Simulation summary

Calculations on CaCuZnMnSe4 (P4/nmm) with DFT-r2SCAN yield a volume of 22 Å³/atom.

With DFT-r2SCAN, we obtain for LiFe3Co3P4 (P-6m2) a maximum atomic magnetic moment μ_max of 2.17 μB, a μ0M of 0.00 T, a magnitude of the spin polarization at the Fermi level of 0.00 % and an energy change from FM to the most stable non-FM ordering of -86 meV per magnetic atom.

Calculations on BaMnFe4O8 (P31c) with r2SCAN+U yield a ρ of 5.11 g/cc and an E_hull (compound itself excluded from the hull) of 53 meV/atom.

With r2SCAN+U, we obtain for LaV3O6 (Cmcm) a net magnetization of 0.0 μ_B/atom.

With DFT-r2SCAN, we obtain for ZrFe4Al8 (I4/mmm) a maximum atomic magnetic moment μ_max of 1.89 μB, a μ0M of 0.40 T, a magnitude of the spin polarization at the Fermi level of 8 % and an energy change from FM to the most stable non-FM ordering of 14 meV per magnetic atom.

With DFT-r2SCAN, we obtain for Eu2Y2Se5 (P21/c) a ρ of 5.47 g/cc, an E_hull (compound itself excluded from the hull) of 11 meV/atom, an energy of cohesion of 5.06 eV/atom and a D(EF) of 0.11 per eV per atom.

With r2SCANh, we obtain for LiAlH4 (Pnc2) a first-stage gravimetric H2 release capacity of 5.31 %.

With DFT-r2SCAN, we obtain for Y2Sc3Ni3 (P4mm) an enthalpy of formation of -0.3 eV/atom.

With r2SCAN+rVV10, we obtain for Sc4As2S3 (C2) a net magnetization of 0.0 μ_B/atom.

Calculations on SrIrO4 (P-1) with DFT-r2SCAN yield a volume of 14 Å³/atom.

Calculations on Sr3BiO5 (P1) with DFT-r2SCAN yield a computed Eg^dir of 2.28 eV.

With r2SCAN+U, we obtain for Cu5MgO8 (I-4m2) a net magnetization of 0.0 μ_B/atom.